Computed values

Crystal & Space group & Functional & Mean atomic volume [Å^3/atom] \\
\hline
NaAgBeSiS4 & I-4 & r2SCAN meta-GGA & 19.6 \\
BaAg$_{5}$Al$_{7}$ & Imm2 & r2SCAN meta-GGA & 18.7 \\
Cs$_{2}$VSe$_{3}$ & C2/m & r2SCAN+rVV10 & 36.5 \\
MgCu2-type GdAl$_{2}$ & - & r2SCAN meta-GGA & 20.4 \\
Sr$_{2}$Bi$_{2}$O$_{5}$ & Pnma & r2SCAN+rVV10 & 18.5 \\
CaPt & Cmcm & r2SCAN meta-GGA & 22.8 \\
MgCd$_{2}$O$_{3}$ & Cmc2$_{1}$ & r2SCAN meta-GGA & 14.6 \\
Pd$_{3}$BeAl$_{2}$ & Cmmm & DFT (PBEsol) & 13.1 \\
MgTi$_{4}$Ni$_{5}$Pd$_{10}$ & P4/m & r2SCAN meta-GGA & 13.7 \\
FeAs$_{2}$O$_{4}$ & P4$_{2}$/mbc & r2SCAN+U+rVV10 & 14.3 \\
CsHf$_{12}$Ge$_{12}$Sb$_{8}$Te$_{4}$ & Fmmm & r2SCAN+rVV10 & 24.4 \\
BaGeO3 & P21 & r2SCAN meta-GGA & 17.7 \\